compound, symmetry, case, method, remark, result
V3CoB4, Pmm2, -, r2SCAN, -, volume 8.7 Å³ per atom
W(110) on a ZnO(10−10) (wurtzite type) substrate, -, -, r2SCAN+rVV10, -, spacing 1.98 Å
Ta(110) on TiO2-ended BaTiO3(001) (cubic perovskite structure), -, -, r2SCAN+rVV10, -, spacing 1.72 Å
MnB, I41/amd, (114) surface plane, r2SCAN, -, work function 4.56 eV
interface of In0.125Ga0.875As0.6875Sb0.3125 with AlAs (substrate: GaAs(001)), -, -, HSE06 + SOC, -, electron barrier from the first layer into the second 0.112 eV; hole barrier from the first layer into the second 1.11 eV; calculated first layer's gap 0.745 eV; calculated second layer's gap 1.97 eV
Mo/CdS(10-10), -, -, r2SCAN, -, interface energy 0.858 J/m²
hexagonal MoS2(0001)/foordite SnNb2O6(100) interface, -, -, r2SCAN+rVV10, -, work of separation 0.220 J/m²; shortest distance across 3.40 Å; interface dipole 0.186 eV
amorphous Si0.7Mg0.3O1.7 on GaN, -, -, r2SCAN, a learned potential made the glass, insulator density 2.37 g/cm³; insulator's optical permittivity 2.25